Computed values

formula	system	functional	remark	result
O-vacancy defect in an a-In-Zn-O film composition of In:Zn = 2:1 (atomic)	electron chemical potential at the CBM, ½O2 as the reservoir	DD-PBE0	a learned potential made the glass; not checked against measurements	std. dev. of formation energy over sites, q = +2 0.43 eV
interstitial O in loosely packed, low-density amorphous InGaZnO4 (5.53 g/cm³)	electron chemical potential at the CBM, ½O2 as the reservoir	DFT-HSE06	a learned potential made the glass; not checked against measurements, and a related check on crystals missed	std. dev. of formation energy over sites, q = -2 0.38 eV
an O vacancy in amorphous In-Ga-Sn-Zn oxide (In:Ga:Sn:Zn = 2:1:1:2)	Fermi level at the conduction band minimum, against ½O2	DD-PBE0	a learned potential made the glass; not checked against measurements	std. dev. of formation energy over sites, q = +2 0.74 eV
single H substituting for one O in amorphous Sn–Zn oxide of composition Sn:Zn = 1:1	E_F at the CBM, chemical potentials referenced to ½O2 and ½H2	DFT-HSE06	a learned potential made the glass; not checked against measurements	std. dev. of formation energy over sites, q = +1 0.53 eV
O-vacancy defect in an a-Sn-Zn-O film composition of Sn:Zn = 1:2 (atomic)	electron chemical potential at the CBM, ½O2 as the reservoir	DFT-HSE06	a learned potential made the glass; not checked against measurements	std. dev. of formation energy over sites, q = +2 0.85 eV
H_i in a-In-Mg-O (In:Mg = 5:1)	electron chemical potential at the CBM, ½H2 as the reservoir	HSE06 (relaxed in HSE06)	a learned potential made the glass; not checked against measurements	std. dev. of formation energy over sites, q = +1 0.21 eV; width (standard deviation) of the distribution of formation energies over sites for charge -1 (hydride centers only at -1) 0.31 eV
single H substituting for one O in amorphous In–Sn oxide of composition In:Sn = 5:1	E_F at the CBM, chemical potentials referenced to ½O2 and ½H2	DFT-r2SCAN	a learned potential made the glass; not checked against measurements; some of its traps are shallow in r2SCAN, and may ionise in a larger cell; at some sites another trap is over 1 eV lower	std. dev. of formation energy over sites, q = -1 0.73 eV
interstitial H in amorphous In-W oxide (In:W = 14:1)	Fermi level at the conduction band minimum, against ½H2	DFT-r2SCAN	a learned potential made the glass; not checked against measurements; single trapped electrons weren't searched, and may be lower in hybrids	std. dev. of formation energy over sites, q = +1 0.22 eV; width (standard deviation) of the distribution of formation energies over sites for charge -1 (hydride centers only at -1) 0.27 eV